According to r²SCAN+rVV10, the point defect Te_Br in BiBr₃ (P3̄1m, no. 162) (x_Te = 8.33%) has a total spin magnetic moment of the cell of 1 Bohr magnetons and a max. atomic spin moment ms of 0.487 Bohr magnetons.

According to DFT (PBEsol), the point defect Ge_Ga in ScGaAl₂O₆ (R3, no. 146) (1 out of 4) has a total spin magnetic moment of the cell of 1 Bohr magnetons and a max. atomic spin moment ms of 0.313 Bohr magnetons.

According to DFT (PBEsol), the point defect Sb_Mn (site 2 of 2) in Ca₂Mn₃O₈ (C2/m, no. 12) (1 out of 6) has a total spin magnetic moment of the cell of 14 Bohr magnetons and a max. atomic spin moment ms of 2.362 Bohr magnetons.

According to DFT (r2SCAN), the point defect V_Zn (q = 0) (site 1 of 3) in MgZn₂O₃ (Pmm2, no. 25) (24-atom supercell) has a total spin magnetic moment of the cell of 2 Bohr magnetons and a max. atomic spin moment ms of 0.385 Bohr magnetons.

According to PBE+D3(BJ), the point defect V_F (q = 0) (1-fold site) in PbF₄ (I4/mmm, no. 139) (25-atom supercell) has a total spin magnetic moment of the cell of 0.926 Bohr magnetons and a max. atomic spin moment ms of 0.192 Bohr magnetons.

At the DFT (r2SCAN) level, the point defect Hf_V (q = 0) in HfVO₄ (Pmn2₁, no. 31) (24-atom supercell) shows a total spin magnetic moment of the cell of 2.999 Bohr magnetons and a max. atomic spin moment ms of 1.027 Bohr magnetons.

According to DFT (PBEsol), the point defect Bi_S (site 1 of 2) in HgS (P6₃mc, no. 186) (1-in-16 doping, with +0.75% equibiaxial strain parallel to (0001)) (remark: doubtful: the moment doesn't fit the electron count, so bands are partly filled on this k-mesh) has a total spin magnetic moment of the cell of 0.669 Bohr magnetons and a max. atomic spin moment ms of 0.155 Bohr magnetons.

At the DFT (PBEsol) level, F substituting for O (site 3 of 8) in Mg5Zn3O8 (R3m) (4.17% F) (remark: doubtful) shows a total spin magnetic moment of the cell of 0.303 Bohr magnetons and a max. atomic spin moment ms of 0.013 Bohr magnetons.

According to HSEsol, the point defect Tl_Cd (site 2 of 2) in Cd₂InVAs₄ (I4̄, no. 82) (1 out of 8) (remark: doubtful) has a total spin magnetic moment of the cell of 1.012 Bohr magnetons and a max. atomic spin moment ms of 0.525 Bohr magnetons.

At the hybrid DFT (HSE06) level, the point defect V_N (q = 0) (site 1 of 4) in ordered In₀.₂₅Al₀.₇₅N (P3m1, no. 156) (32-atom supercell) (remark: doubtful) shows a total spin magnetic moment of the cell of 1 Bohr magnetons.

According to DFT (r2SCAN), F substituting for O (2-fold site) in Al2H3P3O9 (P63/m) (1 in 18) has a total spin magnetic moment of the cell of 1 Bohr magnetons and a max. atomic spin moment ms of 0.108 Bohr magnetons.

According to PBE+D3(BJ), the point defect V_Se (q = 0) (site 5 of 7) in ordered MoSe₁.₇₅Te₀.₂₅ (P3m1, no. 156) (36-atom supercell) (remark: doubtful) has a total spin magnetic moment of the cell of 0.123 Bohr magnetons and a max. atomic spin moment ms of 0.031 Bohr magnetons.

At the hybrid DFT (HSE06) level, the point defect Se_As in AlAs (1 out of 16) (remark: doubtful) shows a total spin magnetic moment of the cell of 0.001 Bohr magnetons and a max. atomic spin moment ms of 0.000 Bohr magnetons.

According to DFT (PBE), As substituting for Se in wurtzite CdSe (P63mc) (1 in 18) (remark: doubtful) has a total spin magnetic moment of the cell of 0.365 Bohr magnetons and a max. atomic spin moment ms of 0.073 Bohr magnetons.

According to DFT (LDA), the point defect P_Si (site 2 of 3) in GeSi₅C₅Sn (R3, no. 146) (1 out of 10) (remark: doubtful) has a total spin magnetic moment of the cell of 0.000 Bohr magnetons and a max. atomic spin moment ms of 0.000 Bohr magnetons.

According to PBEsol+U, the point defect V_Ti (q = 0) in Ruddlesden–Popper Sr₃Ti₂O₇ (I4/mmm, no. 139) (24-atom supercell) has a total spin magnetic moment of the cell of 4 Bohr magnetons and a max. atomic spin moment ms of 0.725 Bohr magnetons.

At the DFT (PBEsol) level, a neutral As vacancy (next to 4 In) in In2AlAs3 (I-4m2) (30-atom cell) (remark: doubtful: the moment doesn't fit the electron count, so bands are partly filled on this k-mesh) shows a total spin magnetic moment of the cell of 0.740 Bohr magnetons and a max. atomic spin moment ms of 0.027 Bohr magnetons.

At the DFT (LDA) level, the point defect V_Sn (q = 0) in SnGe₂N₄ (P2₁/m, no. 11) (28-atom supercell) shows a total spin magnetic moment of the cell of 4 Bohr magnetons and a max. atomic spin moment ms of 0.593 Bohr magnetons.

At the WC level, the point defect Al_Hf (6-fold site) in Hf₅SiN₈ (F4̄3m, no. 216) (x_Al = 10%) (remark: doubtful: the moment doesn't fit the electron count, so bands are partly filled on this k-mesh) shows a total spin magnetic moment of the cell of 0.596 Bohr magnetons and a max. atomic spin moment ms of 0.088 Bohr magnetons.

At the RPBE level, the point defect N_O (next to 1 Cd and 3 Zn) in ordered Cd₀.₅Zn₀.₅O (P3m1, no. 156) (x_N = 25%) (remark: doubtful: the moment doesn't fit the electron count, so bands are partly filled on this k-mesh) shows a total spin magnetic moment of the cell of 0.665 Bohr magnetons and a max. atomic spin moment ms of 0.492 Bohr magnetons.

At the DFT (r2SCAN) level, the point defect V_Hg (q = 0) in MgHgZn₂S₄ (P3m1, no. 156) (32-atom supercell) (remark: doubtful) shows a total spin magnetic moment of the cell of 0.290 Bohr magnetons and a max. atomic spin moment ms of 0.070 Bohr magnetons.

At the DFT (PBEsol) level, the point defect Ca_Na in sulphohalite (Na₆S₂O₈FCl) (1 out of 12) (remark: doubtful) shows a total spin magnetic moment of the cell of 0.220 Bohr magnetons and a max. atomic spin moment ms of 0.003 Bohr magnetons.

According to PW91, the neutral vanadium self-interstitial in Ti₃VO₈ (P1, no. 1) (36-atom supercell) has a total spin magnetic moment of the cell of 8 Bohr magnetons and a max. atomic spin moment ms of 2.123 Bohr magnetons.

According to DFT (PBE), the point defect V_As (q = 0) in ordered AlP₀.₅As₀.₅ (P4̄m2, no. 115) (32-atom supercell) has a total spin magnetic moment of the cell of 0.926 Bohr magnetons and a max. atomic spin moment ms of 0.040 Bohr magnetons.

According to WC, the point defect V_F (q = 0) in alpha-AlF₃ (32-atom supercell) has a total spin magnetic moment of the cell of 1 Bohr magnetons and a max. atomic spin moment ms of 0.310 Bohr magnetons.

According to DFT (PBE), the point defect Al_Si (site 1 of 3) in SiO₂ (C2, no. 5) (1 out of 8) has a total spin magnetic moment of the cell of 1 Bohr magnetons and a max. atomic spin moment ms of 0.237 Bohr magnetons.

According to DFT (PBE), the point defect Ge_Sb (4-fold site) in clinocervantite (SbO₂) (1 out of 12) has a total spin magnetic moment of the cell of 1 Bohr magnetons and a max. atomic spin moment ms of 0.648 Bohr magnetons.

At the DFT (PBE) level, the point defect Oᵢ (q = 0) in NiO (R3̄m, no. 166) (28-atom supercell) (remark: doubtful) shows a total spin magnetic moment of the cell of 0.001 Bohr magnetons.

At the MS2 level, the point defect As_Al (q = 0) (site 5 of 6) in Al₆PAs₅ (Pm, no. 6) (24-atom supercell) shows a total spin magnetic moment of the cell of 0.000 Bohr magnetons and a max. atomic spin moment ms of 0.000 Bohr magnetons.

At the BLYP level, Al substituting for Ge (next to 1 Ge and 3 Si) in Ge3Si (P63mc) (under -1.6% of biaxial strain in the (0001) plane, 16.7% Al) (remark: doubtful) shows a total spin magnetic moment of the cell of 0.195 Bohr magnetons and a max. atomic spin moment ms of 0.039 Bohr magnetons.

At the vdW-DF-cx level, the point defect Mg_Fe (q = 0) in MgFe₂O₄ (I4₁/amd, no. 141) (28-atom supercell) shows a total spin magnetic moment of the cell of 5.909 Bohr magnetons and a max. atomic spin moment ms of 3.652 Bohr magnetons.

According to DFT (PBE), the point defect N_O (next to 2 Zr) in ordered Zr₀.₅Ti₀.₅O₂ (Pmc2₁, no. 26) (1 out of 16) (remark: doubtful) has a total spin magnetic moment of the cell of 1 Bohr magnetons and a max. atomic spin moment ms of 0.607 Bohr magnetons.